Computed values

Q: What does GGA-PBEsol give for SrCoHgGa2 (P4/mmm)?
A: The spectral reflectance at 589 nm is 56.31 %, the optical constant k at λ = 589 nm is 3.404, the RI at 193 nm is 0.936 and the optical constant k at λ = 193 nm is 1.877.

Q: What does r2SCAN meta-GGA give for YS$_{2}$ (No. 136)?
A: The spectral reflectance at 589 nm is 3.619 %, the RI at 589 nm is 1.229, the optical constant k at λ = 589 nm is 0.363, the RI at 193 nm is 2.059 and the optical constant k at λ = 193 nm is 0.800.

Task: estimate the r2SCAN meta-GGA result for TiAl$_{3}$ (No. 225).
Answer: spectral reflectance at 589 nm 75.46 %, RI at 589 nm 1.771, optical constant k at λ = 589 nm 4.603, RI at 193 nm 0.667 and optical constant k at λ = 193 nm 2.786

Q: What does GGA-PBEsol give for Cd$_{3}$HgS$_{3}$Se (No. 123)?
A: The spectral reflectance at 589 nm is 32.89 %, the RI at 589 nm is 3.641, the RI at 193 nm is 1.263 and the optical constant k at λ = 193 nm is 1.853.